{"compound": "ScNi2Sb", "space_group": "P63/mmc", "method": "r2SCAN meta-GGA", "electrons per atom (filled shells, Sc 3d)": 1.9, "band centre from the Fermi level (filled shells, Sc 3d) [eV]": -2.33, "electrons per atom (filled shells, Ni 3d)": 8.9, "band centre from the Fermi level (filled shells, Ni 3d) [eV]": -2.09, "electrons per atom (filled shells, Sb 5s)": 1.5, "band centre from the Fermi level (filled shells, Sb 5s) [eV]": -10.79}
{"compound": "MgHfZrCu", "space_group": "P4mm", "method": "r2SCAN meta-GGA", "unscreened plasma energy of free electrons [eV]": 3.49, "least unscreened plasma energy over polarisations [eV]": 2.88, "lowest plasmon [eV]": 14.85, "plasmonic quality −ε1/ε2 at 633 nm": 0.17, "sunlight absorbed by an opaque piece [%]": 39, "daylight through a 10 nm film [%]": 21}
{"compound": "Li4Al3Si3O12Cl", "space_group": "P-43n", "method": "r2SCAN meta-GGA", "quadrupole coupling size (O) [MHz]": 3.29, "highest NQR line (O) [MHz]": 0.913, "field gradient Vzz (Cl) [×10²¹ V/m²]": 0.00}
{"compound": "Rb2Pd2US4", "space_group": "C2/m", "method": "HSE06 hybrid DFT", "calculated least direct gap [eV]": 0.29}
{"compound": "RhPt6Cu", "space_group": "P4/mmm", "method": "r2SCAN meta-GGA", "unscreened plasma energy of free electrons [eV]": 5.99, "least unscreened plasma energy over polarisations [eV]": 5.14, "plasmonic quality −ε1/ε2 at 633 nm": 0.85, "sunlight absorbed by an opaque piece [%]": 23, "daylight through a 10 nm film [%]": 16, "width of hyperbolic range [eV]": 0.00}
{"compound": "Ag2AlTeSe4", "space_group": "P1", "method": "r2SCAN+rVV10", "nearest neighbours (Al–Se) [Å]": 2.37, "nearest neighbours (Ag–Se) [Å]": 2.55, "nearest neighbours (Te–Se) [Å]": 2.60}
{"compound": "SrTi2O5", "space_group": "C2", "method": "r2SCAN meta-GGA", "mean Bader charge (Sr) [e]": 1.67, "mean Bader charge (Ti) [e]": 2.30, "mean Bader charge (O) [e]": -1.25}
{"compound": "Ag3MnCl2F6", "space_group": "C2/m", "method": "r2SCAN+U", "nearest neighbours (Mn–F) [Å]": 1.80, "nearest neighbours (Ag–F) [Å]": 2.43, "nearest neighbours (Ag–Cl) [Å]": 2.46}
{"compound": "LiPbYCl6", "space_group": "P-31c", "method": "r2SCAN+rVV10", "hole mass (in the ab plane) [m_e]": 0.94, "hole mass (along c) [m_e]": 0.82}
{"compound": "Ba2NiPt3Sn4", "space_group": "P-4m2", "method": "r2SCAN meta-GGA", "volume [Å³/atom]": 23.8}
{"compound": "RbBaF6", "space_group": "Pm-3", "method": "r2SCAN meta-GGA", "electrons per atom (filled shells, Rb 4p)": 6.0, "band centre from the valence band top (filled shells, Rb 4p) [eV]": -6.23, "electrons per atom (filled shells, Ba 5p)": 5.9, "band centre from the valence band top (filled shells, Ba 5p) [eV]": -7.69, "electrons per atom (filled shells, F 2p)": 5.4, "band centre from the valence band top (filled shells, F 2p) [eV]": -1.02}
{"compound": "Br", "space_group": "Cmce", "method": "r2SCAN+rVV10", "electron density of states mass [m_e]": 6.6, "effective density of conduction states at 300 K [per cm³]": 4.3e+20, "distance to the next conduction band [eV]": 0.45, "hole mass [m_e]": 1.6, "hole density of states mass [m_e]": 2.8, "effective density of valence states at 300 K [per cm³]": 1.2e+20}
{"compound": "K2AgBr4", "space_group": "P4/mmm", "method": "r2SCAN+rVV10", "field gradient Vzz (Br) [×10²¹ V/m²]": 31.3, "field gradient's asymmetry (Br)": 0.10, "quadrupole coupling size (Br) [MHz]": 234, "highest NQR line (Br) [MHz]": 117}
{"compound": "TlNpCl6", "space_group": "P-31c", "method": "r2SCAN+rVV10", "formation energy [eV/atom]": -1.71}
{"compound": "Ti2CAs", "space_group": "R3m", "method": "r2SCAN meta-GGA", "interband ε2 (0.5 eV)": 30, "interband ε2 (0.75 eV)": 24, "interband ε2 (1 eV)": 21, "interband ε2 (1.25 eV)": 22, "interband ε2 (1.5 eV)": 24, "interband ε2 (2 eV)": 19}
{"compound": "Fe2ZnAl3", "space_group": "P4/mmm", "method": "r2SCAN meta-GGA", "mean interband ε2 from 800 to 2500 nm": 37}
{"compound": "ZrTi5", "space_group": "P-62m", "method": "r2SCAN meta-GGA", "nearest neighbours (Ti–Ti) [Å]": 2.89, "nearest neighbours (Zr–Ti) [Å]": 2.99}
{"compound": "BaIr2AsP", "space_group": "I4mm", "method": "r2SCAN meta-GGA", "mean Bader basin volume (Ba) [Å³]": 25.9, "mean Bader basin volume (Ir) [Å³]": 19.4, "mean Bader basin volume (As) [Å³]": 21.1, "mean Bader basin volume (P) [Å³]": 18.0}
{"compound": "Pd7In3", "space_group": "C2/m", "method": "r2SCAN meta-GGA", "nearest neighbours (Pd–In) [Å]": 2.69}
{"compound": "Sr2YTaO6", "space_group": "C2/m", "method": "r2SCAN meta-GGA", "elastic constant (C11) [GPa]": 267, "elastic constant (C12) [GPa]": 72.1, "elastic constant (C13) [GPa]": 108, "elastic constant (C22) [GPa]": 254, "elastic constant (C23) [GPa]": 109, "elastic constant (C33) [GPa]": 260}
{"compound": "Sr2(HF2)(PF6)F2", "space_group": "P-1", "method": "r2SCAN meta-GGA", "formation energy [eV/atom]": -3.28}
{"compound": "Sc5Ni2Sb", "space_group": "I4/mcm", "method": "r2SCAN meta-GGA", "states at the Fermi level [per eV per atom]": 0.82}
{"compound": "RhCu4Zn", "space_group": "C2/m", "method": "r2SCAN meta-GGA", "volume [Å³/atom]": 12.2}
{"compound": "LaPtGa4", "space_group": "Cmcm", "method": "r2SCAN meta-GGA", "volume [Å³/atom]": 19.4}